With r2SCAN + Landauer transport, we obtain for the bcc Mo Σ3(110) twist GB with Si solute (substitutional (Mo replaced), solute loading 4.75 atoms per nm²) (remark: this method missed its lab check on pure metals' clean boundaries; may not be converged) an excess specific resistance relative to the clean boundary of 0.297 fΩ m², a Sharvin-corrected specific resistance of 1.06 fΩ m², a mean electron reflectivity of 55.0 % and a Landauer conductance per unit cross-sectional area of 0.5205 ×10¹⁵ S/m².